First-principles data

Formula & Case & Functional & Remark & Result \\
\hline
O vacancy near the Al$_{2}$O$_{3}$/4H-SiC(0001) interface & 5.9 Å into the amorphous Al2O3 from interface 1, the Si face, (0001), of 4H-SiC against Al2O3, at a site bonded to 3 Al & HSE06 & one site in one model & total spin magnetization in charge state +2 0.00 μB; shortest Al-Al distance across the vacancy in charge state +2 4.05 Å \\
amorphous Ga-Zn oxide (Ga:Zn = 2:1) & Zn atom (bonded to 4 O; 2.50 Å from the defect) at an O vacancy holding two H (charge +2; as one H on metal and a hydroxyl; the missing O was bonded to 3 Ga; nearest metals Ga at 1.6 Å, Ga at 2.0 Å, Ga at 2.3 Å, Zn at 3.1 Å and Ga at 3.2 Å) & HSE06 on r2SCAN geometries & such values missed their lab check; a learned potential made the glass & ⁶⁷Zn NQCC (C_Q) 33.1 MHz \\